First-principles data

LuMgGa (P-62m) by DFT (r2SCAN) → ρ 7.02 g/cm³, energy relative to competing phases -29 meV atom⁻¹, cohesive energy (E_coh) 3.47 eV atom⁻¹, DOS(E_F) 0.11 per eV per atom
USiSe (No. 139) by DFT (r2SCAN) (remark: the magnetic order is undecided) → highest magnetic moment on any atom 2.03 Bohr magnetons, μ_0M 0.39 T, Fermi-level spin polarization magnitude 67 %, magnetic energy difference ΔE = E_other − E_FM (lowest-energy other order) 2 meV per magnetic atom
KMgScSe₃ (No. 160) by r2SCAN+rVV10 → cell volume per atom 25.9 Å³ per atom
InAlP₂ (No. 1) by r2SCANh → cell volume per atom 22.8 Å³ per atom
ScCrSi (No. 129) by DFT (r2SCAN) → bulk modulus B_0 98 GPa
Cu2ZnSiS4 (Pmn21) by r2SCANh → net spin moment 0.00 μ_B/atom
Li₇Ge₂O₆F₃ (No. 36) by an optimally tuned hybrid (PBE-based) → tuned short-range Fock exchange fraction α 30.5 %, spatial spread of the Wannier orbital on which the hybrid functional is tuned 0.87 Å²
SrN (strontium mononitride) (No. 64) by DFT (r2SCAN) → cell volume per atom 17.9 Å³ per atom
SrCoO₂ (No. 63) by r2SCAN+U → magnetic energy difference ΔE = E_other − E_FM (lowest-energy other order) -78 meV per magnetic atom
In4SbP3 (P-4m2) by DFT (r2SCAN) → ρ 5.01 g/cm³, energy relative to competing phases 33 meV atom⁻¹, cohesive energy (E_coh) 3.10 eV atom⁻¹
orthorhombic Y2TiO5 (Pnma), (110) surface by DFT (r2SCAN) → specific surface energy 1.07 J/m2
Rb₂PtSe₂ (No. 71) by r2SCAN+rVV10 → ρ 6.05 g/cm³, energy relative to competing phases -93 meV atom⁻¹, cohesive energy (E_coh) 3.68 eV atom⁻¹
CdVBr6 (C2) by r2SCAN+rVV10 → cell volume per atom 29.0 Å³ per atom
RbPb₂Lu₄Te₃ (No. 166) by DFT (r2SCAN) → E_form -1.08 eV atom⁻¹
Hg₇O₆Cl₂ (No. 5) by r2SCAN+D4 → ρ 9.35 g/cm³
Na₄Li₁₁Nb₅O₂₀ (No. 31) by hybrid DFT (HSE06) → cell volume per atom 12.3 Å³ per atom
Rb2OsO2Br4 (I4/mmm) by GW (G0W0 from HSE06) → theoretical band-gap energy 4.27 eV
CaFeO₂Cl (No. 12) by DFT (r2SCAN) → E_form -2.35 eV atom⁻¹
Y₂S₃ (diyttrium trisulfide) (No. 62) by hybrid DFT (HSE06) → theoretical E_g^dir 1.45 eV [measured: Y2S3 (monoclinic, P21/m): band gap = 2.58 eV]
Ca₂CrRuO₆ (No. 11) by DFT (r2SCAN) → net spin moment 0.00 μ_B/atom
Rb₂TiSe₃ (No. 63) by DFT (PBE) → E_form -1.26 eV atom⁻¹
KMg₄As₃ (No. 123) by r2SCAN+rVV10 → E_form -0.78 eV atom⁻¹
TlAlS₂ (No. 15) by DFT (PBE) → E_form -0.89 eV atom⁻¹
CaHfO₃ (calcium hafnium oxide) (No. 161) by PBE0 → theoretical band-gap energy 7.16 eV
CsAuTe (Pmma) by hybrid DFT (HSE06) → theoretical band-gap energy 1.81 eV
Na₂PdH₆ (No. 225) by DFT (r2SCAN) → E_form -0.24 eV atom⁻¹
Cu₂ZrCl₆ (No. 148) by DFT (r2SCAN) → bulk modulus B_0 17 GPa
Ba₂ScUO₆ (No. 225) by hybrid DFT (HSE06) → theoretical band-gap energy 3.93 eV
Si₂H₄Cl₃ (No. 1) by r2SCAN+D4 → ρ 1.49 g/cm³, energy relative to competing phases 96 meV atom⁻¹
CrNi3B5 (Cmcm) by DFT (r2SCAN) → ρ 6.63 g/cm³, energy relative to competing phases 14 meV atom⁻¹, cohesive energy (E_coh) 5.66 eV atom⁻¹, DOS(E_F) 0.29 per eV per atom
CaMn₃GeO₈ (No. 8) by r2SCAN+U → ρ 4.67 g/cm³, energy relative to competing phases 22 meV atom⁻¹
BeAl₂S₄ (No. 121) by the RPA on the volume (on PBEsol's orbitals) → V_0 (RPA) 19.01 Å³ per atom